Simulation summary

CaZnOTe (P63mc) by DFT (PBEsol) => Debye temperature from elastic constants 280.5 K